compound  system  theory  remark  result
Mo(C6H6)2 on Mo(110) with 1.7 preadsorbed C6H6 per nm²  simulation cell of 1.75 nm² in the surface plane  rev-vdW-DF2  -  net Bader charge on the adsorbate -0.83 e; work function change on adsorption -0.15 eV; highest harmonic wavenumber of the adsorbate 3089 cm-1
CH3 on Al/Ni-terminated NiAl(110) with 8.5 preadsorbed CO per nm²  simulation cell of 0.94 nm² in the surface plane  rev-vdW-DF2  -  net Bader charge on the adsorbate -0.64 e; work function change on adsorption 0.01 eV; highest harmonic wavenumber of the adsorbate 3078 cm-1
CH3C(CH)O/Ir(111) adsorption system  -  rev-vdW-DF2  -  net Bader charge on the adsorbate -0.35 e; work function change on adsorption (one adsorbate per 1.03 nm²) -0.95 eV; highest harmonic wavenumber of the adsorbate 3061 cm-1
ZnMe2 adsorbed on α-cristobalite SiO2(101) with 4.9 single silanols per nm²  non-dissociative adsorption, θ = 0.61 nm⁻²  r²SCAN+rVV10  -  net Bader charge on the adsorbate 0.02 e; vacuum level shift on adsorption -0.05 eV
Ti(cyclo[CCHCHCHCH]) adsorbed on Si-terminated TiSi(210) (axes b < c < a)  -  rev-vdW-DF2  -  net Bader charge on the adsorbate -0.41 e; work function change on adsorption (one adsorbate per 0.97 nm²) -0.84 eV; highest harmonic wavenumber of the adsorbate 3128 cm-1
NH adsorbate on the Co/Si-terminated CoSi(100) facet  -  rev-vdW-DF2  -  net Bader charge on the adsorbate -1.35 e; work function change on adsorption (one adsorbate per 1.17 nm²) -0.27 eV; highest harmonic wavenumber of the adsorbate 3386 cm-1
HfCp(NMe2)3 adsorbed on bare Co(0001)  non-dissociative adsorption, θ = 0.68 nm⁻²  r²SCAN+rVV10  -  net Bader charge on the adsorbate -0.06 e; work function change on adsorption -1.61 eV; magnitude of the adsorbate's Hirshfeld spin moment 0.32 μB
SiH2N(C(CH3)(NCH(CH3)2))(CH(CH3)2)* on NiSi2(111) (Si termination)  -  rev-vdW-DF2  -  net Bader charge on the adsorbate -0.31 e; work function change on adsorption (one adsorbate per 1.54 nm²) -1.27 eV; highest harmonic wavenumber of the adsorbate 3123 cm-1
C2H5 adsorbed on Si-terminated Mo5Si3(110)  -  rev-vdW-DF2  -  net Bader charge on the adsorbate -0.59 e; work function change on adsorption (one adsorbate per 1.01 nm²) -0.33 eV; highest harmonic wavenumber of the adsorbate 2991 cm-1
Ta(NH2)F2 adsorbed on the nitrogen-terminated (10-11) face of epsilon-phase TaN  -  rev-vdW-DF2  -  net Bader charge on the adsorbate 0.15 e; work function change on adsorption (one adsorbate per 1.12 nm²) 0.14 eV; highest harmonic wavenumber of the adsorbate 3442 cm-1
HF adsorbed on bare zinc-blende ZnS(110)  coverage 0.82 per nm², intact  r²SCAN+rVV10  -  net Bader charge on the adsorbate -0.05 e; vacuum level shift on adsorption 0.03 eV
CH3N(CH2)CH2 adsorbate on the Al/Ir-terminated IrAl(110) facet  -  rev-vdW-DF2  -  net Bader charge on the adsorbate -0.58 e; work function change on adsorption (one adsorbate per 1.02 nm²) -0.81 eV; highest harmonic wavenumber of the adsorbate 3024 cm-1
CO adsorbed on the hydroxylated bixbyite Y2O3 (111) surface (3.1 bridging OH nm⁻²)  non-dissociative adsorption, θ = 0.52 nm⁻²  r²SCAN+rVV10  -  net Bader charge on the adsorbate -0.08 e; vacuum level shift on adsorption 0.04 eV
O3 on Rh(111) with 3.0 preadsorbed CH2CHCH2 per nm²  simulation cell of 1.01 nm² in the surface plane  rev-vdW-DF2  includes a transfer of charge that depends on the cell, and is probably overstated; an adsorbed state may be short-lived; only a state on top of the layer, and a chemisorbed one may have been missed; it may split as it lands  net Bader charge on the adsorbate -0.52 e; work function change on adsorption 1.09 eV; highest harmonic wavenumber of the adsorbate 1031 cm-1
PCl3 adsorption on OH- and H-covered Si(100)-2×1, one OH and one H per dimer, all OH on the same side of the row  non-dissociative adsorption, θ = 0.85 nm⁻²  r²SCAN+rVV10  at best metastable, as a reacted form is lower in r2SCAN+rVV10  net Bader charge on the adsorbate -0.01 e; vacuum level shift on adsorption 0.24 eV
SiCl2CH2CHCH2 adsorbed on Si-terminated PtSi(011) (axes b < a < c)  -  rev-vdW-DF2  -  net Bader charge on the adsorbate -1.07 e; work function change on adsorption (one adsorbate per 1.58 nm²) -0.43 eV; highest harmonic wavenumber of the adsorbate 2978 cm-1
cyclic adsorbate cyclo[C(CHC)CCHCHCH] on a Ru(0001) slab  -  rev-vdW-DF2  -  net Bader charge on the adsorbate -1.06 e; work function change on adsorption (one adsorbate per 1.02 nm²) -0.70 eV; highest harmonic wavenumber of the adsorbate 3092 cm-1
Ru(CH3C(CH2)C(CH2)CH2) adsorbed on Ru/Si-terminated CsCl-type RuSi(110)  -  rev-vdW-DF2  -  net Bader charge on the adsorbate -0.34 e; work function change on adsorption (one adsorbate per 0.97 nm²) -0.81 eV; highest harmonic wavenumber of the adsorbate 3098 cm-1
CH3C(CH2)(CH3)N/TaSi2(10-12) (Si-terminated)  -  rev-vdW-DF2  -  net Bader charge on the adsorbate -2.04 e; work function change on adsorption (one adsorbate per 1.53 nm²) -0.49 eV; highest harmonic wavenumber of the adsorbate 3017 cm-1
atomic H adsorbed on Al/Sc-terminated Al3Sc(111) precovered with 13.8 Al per nm²  1.16 nm² cell  rev-vdW-DF2  -  net Bader charge on the adsorbate -0.91 e; work function change on adsorption -0.02 eV; highest harmonic wavenumber of the adsorbate 880 cm-1
CH3CH(CH3)N adsorbate on the Ni/Si-terminated NiSi(111) facet  -  rev-vdW-DF2  -  net Bader charge on the adsorbate -1.45 e; work function change on adsorption (one adsorbate per 1.16 nm²) -0.38 eV; highest harmonic wavenumber of the adsorbate 3017 cm-1
SiF4 on clean W(110)  non-dissociative adsorption, θ = 0.88 nm⁻²  r²SCAN+rVV10  partly dissociated, with a bond stretched by over 18%; at best metastable, as a reacted form is lower in r2SCAN+rVV10  net Bader charge on the adsorbate -1.16 e; work function change on adsorption 0.42 eV
phenol adsorbed on Si0.5Ge0.5(100)-(2×1), with one H on each dimer atom  non-dissociative adsorption, θ = 0.82 nm⁻²  r²SCAN+rVV10  one random arrangement of the alloy  net Bader charge on the adsorbate -0.01 e; vacuum level shift on adsorption 0.06 eV
XeF2 adsorbed on fluorinated monoclinic ZrO2(-111), with 18.0 F per nm²  coverage 0.75 per nm², intact  r²SCAN+rVV10  the surface is metastable, as it has a lower form; a bond of the surface opens  net Bader charge on the adsorbate 0.08 e; vacuum level shift on adsorption -0.55 eV